C8H14CuO12 (space group P21, monoclinic) by r²SCAN+rVV10 => average QTAIM charge of Cu 1.31 e, average QTAIM charge of H 0.41 e, average QTAIM charge of C 0.97 e, average QTAIM charge of O -1.24 e